Computed values

With r2SCAN meta-GGA, we obtain for MoRh (P2/m) a ΔH_f of -0.19 eV atom⁻¹.
With DFT-LDA, we obtain for mercury zinc telluride (HgZn3Te4) (P3m1, trigonal) a ΔH_f of -0.33 eV atom⁻¹.
With mBEEF, we obtain for ScZnIn2 (P4/mmm) (remark: doubtful: it includes the strain energy of another functional's geometry) a ΔH_f of -0.41 eV atom⁻¹.
With r2SCAN+SOC, we obtain for SnGe8C3 (Pmm2, orthorhombic) (remark: doubtful: it includes the strain energy of another functional's geometry) a ΔH_f of 0.75 eV atom⁻¹.
Calculations on CaGa2Si2 (P63/mmc) with DFT-LDA yield a ΔH_f of -0.23 eV atom⁻¹.
With r2SCAN meta-GGA, we obtain for scandium arsenide (Sc3As2) (R-3m, rhombohedral) a ΔH_f of -1.02 eV atom⁻¹.
Calculations on CsKSn2O3 (C2) with DFT-LDA (remark: doubtful: it includes the strain energy of another functional's geometry) yield a ΔH_f of -1.53 eV atom⁻¹.
With HSE06 hybrid DFT, we obtain for the Ta-Zn-Ga compound TaZnGa2 (P4/mmm, tetragonal) (remark: doubtful: it includes the strain energy of another functional's geometry) a ΔH_f of -0.10 eV atom⁻¹.
With r2SCAN meta-GGA, we obtain for the Pd-Ni-Cu compound PdNiCu4 (P4/mmm, tetragonal) a ΔH_f of -0.01 eV atom⁻¹.
Calculations on AlGe3C3N (Pm) with r2SCAN meta-GGA yield a ΔH_f of -0.05 eV atom⁻¹.
Calculations on ZrAg5 (P-62m) with SOGGA11 yield a ΔH_f of 0.00 eV atom⁻¹.
Calculations on MgP2 (Pna21) with DFT (PBEsol) yield a ΔH_f of -0.36 eV atom⁻¹.
Calculations on lead indium oxide (Pb2In2O5) (P4/mmm, tetragonal) with SCAN+rVV10 yield a ΔH_f of -1.33 eV atom⁻¹.
With RPA@r2SCAN, we obtain for scandium hafnium nitride (ScHfN2) (P4/mmm, tetragonal) a ΔH_f of -1.99 eV atom⁻¹.
Calculations on the V-Cr-Mn compound V4CrMn (P4/mmm, tetragonal) with r2SCAN meta-GGA yield a ΔH_f of -0.06 eV atom⁻¹.
Calculations on La2PtGa (Amm2) with vdW-DF-cx (remark: doubtful: it includes the strain energy of another functional's geometry) yield a ΔH_f of -0.83 eV atom⁻¹.
With SCAN, we obtain for lithium iridium sulfide (LiIrS2) (R-3m, rhombohedral) (remark: doubtful: it includes the strain energy of another functional's geometry) a ΔH_f of -0.86 eV atom⁻¹.
Calculations on MgSiP2O8 (C2/m, monoclinic) with r2SCAN+rVV10 yield a ΔH_f of -2.69 eV atom⁻¹.
Calculations on BeCdSSe (Pmm2, orthorhombic) with DFT (PBEsol) yield a ΔH_f of -0.69 eV atom⁻¹.
Calculations on BiSbSe2Te (Cm, monoclinic) with DFT-LDA yield a ΔH_f of -0.25 eV atom⁻¹.
Calculations on Zr3CN2 (P-62m, hexagonal) with r2SCAN+D3(BJ)-ATM yield a ΔH_f of -1.19 eV atom⁻¹.
Calculations on CsRbK2BeAs2 (R3m, rhombohedral) with DFT (PBEsol) yield a ΔH_f of -0.38 eV atom⁻¹.
Calculations on scandium cobalt rhodium silicide (ScCoRhSi2) (I-4m2, tetragonal) with rSCAN yield a ΔH_f of -0.89 eV atom⁻¹.
With DFT (PBEsol), we obtain for rubidium lutetium oxide (RbLuO2) (P63/mmc, hexagonal) a ΔH_f of -2.75 eV atom⁻¹.
Calculations on Sn2S2SeTe (P3m1, trigonal) with HSE06 hybrid DFT (remark: doubtful: it includes the strain energy of another functional's geometry) yield a ΔH_f of -0.28 eV atom⁻¹.
With DFT (PBEsol), we obtain for K2ScSbTeS3 (Pm, monoclinic) a ΔH_f of -1.14 eV atom⁻¹.
Calculations on rubidium cadmium zinc arsenide (Rb2CdZnAs2) (P-6m2, hexagonal) with DFT (PBEsol) yield a ΔH_f of -0.37 eV atom⁻¹.
With HSE06 hybrid DFT, we obtain for In4AlAs3Sb2 (R3m, rhombohedral) a ΔH_f of -0.29 eV atom⁻¹.
Calculations on TaW2MoAs4 (Amm2) with HSE06 hybrid DFT yield a ΔH_f of -0.22 eV atom⁻¹.
Calculations on CuCNTe (R3m, rhombohedral) with DFT (PBEsol) yield a ΔH_f of 0.38 eV atom⁻¹.
With DFT (PBEsol), we obtain for K2H2S (C2/c) a ΔH_f of -0.66 eV atom⁻¹.
Calculations on strontium ruthenium nitride (Sr2RuN2) (I4/mmm, tetragonal) with PET-MAD-S 1.6 (machine-learned potential) yield a ΔH_f of -0.62 eV atom⁻¹.